DFT results

With DFT (PBEsol), we obtain for a neutral Ni vacancy defect (site 1 of 2) in NiPdPtFe (Amm2, #38) (32-atom cell, from the pure elements) a formation energy of 1.60 eV. Calculations on the (010) surface of V3C2 (Cmcm) (18.6 Å film) with HSE06 hybrid DFT yield a density of states within about 0.2 eV of the Fermi level of 0.357 states/eV per atom. Calculations on substitutional Mo on the vanadium site in VZr<sub>2</sub>NaF<sub>11</sub> (C2/m, #12) (1 in 4) with r2SCAN meta-GGA yield a net spin moment of the cell of 11 μB and a largest spin moment on one atom of 2.403 μB. With MACE-MPA-0 (machine-learned potential), we obtain for substitutional Co on the Pd site (site 1 of 2) in Pd<sub>3</sub>Rh (I4/mmm, #139) (1 in 24) a substitution energy of 0.09 eV. With r2SCAN+D3(BJ), we obtain for a free-standing 2D crystal of Pt<sub>3</sub>Zr<sub>2</sub>Se<sub>10</sub> (C2/m, #12) (2 layers) a hole mass (harmonic mean over directions) of 1.805 m_e. Calculations on a (10-11)-oriented Co<sub>6</sub>LiGe<sub>6</sub> surface (P6/mmm, #191) (7.5 Å film) with SOGGA (remark: doubtful: it includes the strain energy of another functional's geometry) yield a surface energy of 2.00 J/m2. Calculations on Co<sub>5</sub>Si (P4/mmm, #123) with rVV10 (remark: doubtful: it includes the strain energy of another functional's geometry) yield a formation energy of -0.08 eV/atom. With DFT (PBEsol), we obtain for the (100) surface of Ca2LaIr (Pnma) (3.8 Å film) a work function of 2.67 eV. Calculations on a (11-20)-oriented Eu<sub>2</sub>PI surface (R-3m, #166) (4.3 Å film) with DFT (PBEsol) yield a surface energy of 0.71 J/m2. Calculations on a neutral La vacancy defect in Pd<sub>4</sub>Pt<sub>2</sub>La<sub>2</sub>B (I4/mmm, #139) (36-atom cell, from the pure elements) with PET-OMAD-S (machine-learned potential) yield a formation energy of 2.75 eV. With DFT (PBEsol), we obtain for a (0 1 0)-oriented orthorhombic WP surface (8.1 Å film) a work function of 4.61 eV. With r2SCAN meta-GGA, we obtain for substitutional Pt on the Co site in CoIrRu<sub>2</sub> (P-6m2, #187) (12.5% Pt) (remark: doubtful) a net spin moment of the cell of 12.24 μB and a largest spin moment on one atom of 1.768 μB. Calculations on a neutral Fe-on-Al antisite (site 2 of 2) in Al<sub>3</sub>FeSc<sub>12</sub> (P4/mmm, #123) (32-atom cell) with r2SCAN meta-GGA yield a largest spin moment on one atom of 3.151 μB. Calculations on a neutral Ir-on-Sc antisite in Ir<sub>9</sub>HfSc<sub>2</sub> (P4/mmm, #123) (24-atom cell, from the pure elements) with HSE06 hybrid DFT (remark: doubtful: it includes the strain energy of another functional's geometry) yield a formation energy of 2.33 eV. Calculations on a neutral I-on-Br antisite in PdCs<sub>2</sub>I<sub>2</sub>Br<sub>4</sub> (I4/mmm, #139) (36-atom cell) with r2SCAN meta-GGA yield a calculated widest gap near the Fermi level of 0.730 eV and a calculated gap between filled and empty levels of 0.730 eV. With HISS, we obtain for a (1 0 0)-oriented Zr<sub>2</sub>N<sub>2</sub>O surface (I4/mmm, #139) (12.0 Å film) an ionization potential of 5.69 eV. Calculations on the (110) surface of CdS (P42/mnm) (17.5 Å film) with r2SCAN meta-GGA (remark: doubtful) yield a work function of 4.83 eV. In the lab, CdS (P63mc) shows a work function of 5.01 eV. With HLE17, we obtain for a (1 1 0)-oriented AlPtRhMn surface (F-43m, #216) (4.3 Å film) a work function of 5.14 eV. With r2SCAN+SOC, we obtain for substitutional Pb on the In site in InAu<sub>2</sub>Hf<sub>2</sub> (P4<sub>2</sub>/mnm, #136) (1 in 8) a density of states within about 0.4 eV of the Fermi level of 0.513 states/eV per atom. With DFT (PBEsol), we obtain for Cd substituting for Pd in TaPd (P4/nmm) (1 in 16) a density of states within about 0.4 eV of the Fermi level of 0.675 states/eV per atom. With r2SCAN meta-GGA, we obtain for a neutral Ta vacancy defect in Co<sub>2</sub>TaB<sub>4</sub> (Immm, #71) (35-atom cell, from the pure elements) a formation energy of 3.51 eV. With PET-OMat-S (machine-learned potential), we obtain for substitutional Ir on the Co site in Pd<sub>6</sub>CoFe (P4/mmm, #123) (1 in 4) a substitution energy of 0.47 eV. With r2SCAN meta-GGA, we obtain for Ni<sub>2</sub>PtCo<sub>3</sub>Fe<sub>6</sub> (P4/mmm, #123) a density of states within about 0.4 eV of the Fermi level of 0.663 states/eV per atom, a spin polarisation near the Fermi level of -58.13 % and a largest spin moment on one atom of 3.044 μB. With PET-OMat-S (machine-learned potential), we obtain for substitutional Zr on the Hg site in zinc-blende HgS (1 in 16) a substitution energy of -2.78 eV. Calculations on a neutral Cs vacancy (4-fold site) in Cs4NiAs2 (R-3m) (28-atom cell) with WC yield a net spin moment of the cell of 7 μB and a largest spin moment on one atom of 0.837 μB. With PBEsol+DMFT, we obtain for a (1 0 1)-oriented Co<sub>2</sub>RhSc<sub>3</sub> surface (P4/mmm, #123) (5.9 Å film) a largest lasting moment of a d shell in the paramagnet of 0.398 μB, a largest instantaneous moment of a d shell of 1.442 μB and a mass enhancement of the quasiparticles of 1.485. With r2SCAN meta-GGA, we obtain for V<sub>6</sub>MgP<sub>4</sub> (P-6m2, #187) a density of states within about 0.4 eV of the Fermi level of 0.793 states/eV per atom. With r2SCAN meta-GGA, we obtain for a (1 0 0)-oriented BiY<sub>4</sub>Te<sub>3</sub> surface (I4/mmm, #139) (12.2 Å film) a work function of 3.20 eV. With r2SCAN meta-GGA, we obtain for substitutional Ti on the Hf site (site 2 of 2) in VTa<sub>3</sub>Hf<sub>2</sub>C<sub>6</sub> (P3m1, #156) (1 in 8) a density of states within about 0.4 eV of the Fermi level of 0.277 states/eV per atom. With rVV10, we obtain for substitutional Cl on the Te site in PtTe (R-3m, #166) (1 in 14) a density of states within about 0.4 eV of the Fermi level of 0.492 states/eV per atom. With rVV10, we obtain for PdP<sub>2</sub>S<sub>6</sub> (C2, #5) a volume of 21.5 Å³/atom. Calculations on SnTi<sub>2</sub>TaSe<sub>8</sub> (P3m1, #156) with r2SCAN+D3(BJ) yield a formation energy of -0.96 eV/atom.